Computed values

We ran r2SCAN-L on MgY3O (space group C2/m) and found that its density of states within about 0.4 eV of the Fermi level is 0.669 states/eV per atom.
We ran r2SCAN on RaBe2P2 (space group I4/mmm) and found that its formation energy is -0.79 eV/atom.
When the neutral point defect Pt_S in HfPtS2Se2 (space group P-3m1) (vs. pure elements, 24 atoms/cell) is calculated with rev-vdW-DF2, the formation energy is 1.99 eV.
When Nb substituting for V in V2WFe (space group Fm-3m) (1 in 16) is calculated with r2SCAN, the density of states within about 0.4 eV of the Fermi level is 0.649 states/eV per atom.
When the point defect Pb_Bi in LaBiO2Te (space group I4mm) (1 of 5 replaced) is calculated with MACE-MPA-0 (machine-learned potential), the substitution energy is -0.31 eV.
We ran HSE06 on the Ta2WC3(001) surface (space group I4/mmm) (19.8 Å thick) (remark: doubtful) and found that its work function is 3.88 eV.
We ran r2SCAN on HfPd2In (space group P4/mmm) and found that its lattice constant a is 3.367 Å, its lattice constant c is 6.390 Å, its density is 11.60 g/cm³, its mean distance to the nearest neighbour is 2.831 Å and its shortest distance between two atoms is 2.792 Å.
When the point defect Cu_Zn in Zn3N2 (space group Ia-3) (1 of 24 replaced) is calculated with PBEsol+D3 (remark: doubtful: it includes the strain energy of another functional's geometry), the substitution energy is 1.78 eV.
We ran PBEsol+DMFT on the point defect Ni_Mn (3-fold site) in Mn3ZnC2 (space group P6_3/mmc) (1 of 24 replaced) and found that its largest lasting moment of a d shell in the paramagnet is 1.855 μB and its largest instantaneous moment of a d shell is 2.521 μB.
When SrAsH (space group P2_1/m) is calculated with PET-OMat-S (machine-learned potential), the formation energy is -0.72 eV/atom.
We ran r2SCAN on the point defect Al_Ge in FeB-type ZrGe (1 of 16 replaced) and found that its lattice constant a is 7.115 Å, its lattice constant b is 3.913 Å, its lattice constant c is 5.416 Å, its mean distance from the doped site to its 9 nearest neighbours is 2.796 Å and its change in volume per atom is 0.239 %.
We ran HSEsol on the Hf5CuZn4(110) surface (space group P4/mmm) (9.2 Å thick) (remark: doubtful: it includes the strain energy of another functional's geometry) and found that its surface energy is 2.08 J/m2.
When a (110) slab of CdZnS2 (thickness ≈ 10 Å, indexed as {21-30} in the underlying hexagonal cell, Te substituted for the outermost S) is calculated with PBEsol, the mean distance to the nearest neighbour is 2.355 Å, the height between the outermost atoms is 11.11 Å and the distance from a replaced site to the nearest atom of the rest of the film is 2.573 Å.
When the (110) surface of Mg2Sc2Pd (space group I4/mmm) (9.2 Å film) is calculated with optB88-vdW, the work function is 2.92 eV.
We ran HSEsol on the Mg2Ni3As(10-10) surface (space group P6_3/mmc) (8.6 Å thick) and found that its theoretical band gap is 0.00 eV.
We ran r2SCAN on KNa2H3Cl6 (space group C2/m) and found that its formation energy is -1.34 eV/atom.
We ran r2SCAN on MgTl2Cl4 (space group C2/m) and found that its volume is 26.7 Å³/atom.
When Ni5AlSeS (space group Cmcm) is calculated with revTPSS, the density of states within about 0.4 eV of the Fermi level is 0.531 states/eV per atom.
When TiFeSi (space group Pnma) is calculated with PBEsol, the formation energy is -0.81 eV/atom.
When the LaCuAlSi2(100) surface (space group I-4m2) (8.1 Å thick) is calculated with r2SCAN+SOC, the work function is 3.75 eV.
We ran r2SCAN on the Y6CuSe3S2(010) surface (space group C2/m) (17.8 Å thick) and found that its density of states within about 0.2 eV of the Fermi level is 0.311 states/eV per atom.
When the TiTaAlN(11-20) surface (space group P-6m2) (6.0 Å thick) is calculated with r2SCAN+SOC (remark: doubtful: it includes the strain energy of another functional's geometry), the surface energy is 2.38 J/m2.
When the neutral point defect H_i in ZrTi2N3 (space group P-3m1) (supercell size: 48 atoms) is calculated with PBEsol, the density of states within about 0.4 eV of the Fermi level is 0.373 states/eV per atom.
When MgBe2Te3 (space group Cc) is calculated with PET-OMat-S+D3(BJ) (machine-learned potential), the lowest optical phonon at the zone centre (negative if imaginary) is 50.16 cm⁻¹.
We ran PBEsol on KFeAs (space group P4/nmm) and found that its density of states within about 0.2 eV of the Fermi level is 0.853 states/eV per atom, its spin polarisation near the Fermi level is -17.43 %, its largest spin moment on one atom is 0.171 μB, its shear modulus (Hill average) is 9.11 GPa, its Young's modulus (Hill average) is 22.84 GPa and its elastic constant C11 is 51.14 GPa.
We ran r2SCAN on Li2Cu6ZrTiTe8 (space group F-43m) and found that its volume is 25.7 Å³/atom.
We ran PBEsol on the WRh5(010) surface (space group Amm2) (5.4 Å thick) and found that its density of states within about 0.2 eV of the Fermi level is 1.570 states/eV per atom.
We ran LDA on the (100) surface of MgZrN2 (space group Pnma) (9.6 Å film) and found that its electron affinity is 2.76 eV.
When the (100) surface of YPd2Zn4 (space group P42/mnm) (7.3 Å film) is calculated with optB88-vdW (remark: doubtful: it includes the strain energy of another functional's geometry), the surface energy is 1.47 J/m2.
When the point defect Cd_Sn (site 2 of 2) in FeSn2 (space group Fmmm) (1 of 24 replaced) is calculated with r2SCAN, the density of states within about 0.4 eV of the Fermi level is 0.391 states/eV per atom, the net spin moment of the cell is 0.000 μB and the largest spin moment on one atom is 2.335 μB.
We ran PET-OMAD-S (machine-learned potential) on Mg2Hf2Pt4SbAs3 (space group C2) and found that its volume is 19.5 Å³/atom.
We ran r2SCAN on VCo2Si3 (space group R3m) and found that its theoretical band gap is 0.00 eV.